{"formula": "HfSn3S5Se3", "sg": "Pm", "case": "isolated sheet, 1-layer slab", "xc": "rVV10", "cleavage energy [J m⁻²]": 0.35}
{"formula": "ordered W0.5Mo0.5S1.5Se0.5", "sg": "Pmc2_1", "case": "isolated sheet, 1-layer slab", "xc": "PET-MAD-S 1.6+D3(BJ) (machine-learned potential)", "cleavage energy [J m⁻²]": 0.48}
{"formula": "Nb2WMo2S10", "sg": "Cm", "case": "isolated sheet, number of layers: 2", "xc": "r2SCAN+D3(BJ)", "cleavage energy [J m⁻²]": 0.51}
{"formula": "MnTe2S6", "sg": "C2/m", "case": "isolated sheet, number of layers: 2", "xc": "rVV10", "cleavage energy [J m⁻²]": 0.38}
{"formula": "InClBr2", "sg": "C2", "case": "isolated sheet, 1-layer slab", "xc": "HSE06+D3", "cleavage energy [J m⁻²]": 0.12}
{"formula": "Ta2Mo3S5Se5", "sg": "Cm", "case": "isolated sheet, number of layers: 2", "xc": "rVV10", "cleavage energy [J m⁻²]": 0.51}
{"formula": "Mo2SeS3", "sg": "Pm", "case": "sheet, 3 layers", "xc": "r2SCAN+D3(BJ)", "cleavage energy [J m⁻²]": 0.47}
{"formula": "Sr2SeBr2", "sg": "R-3m", "case": "sheet, 2 layers", "xc": "HSE06+D3", "cleavage energy [J m⁻²]": 0.13}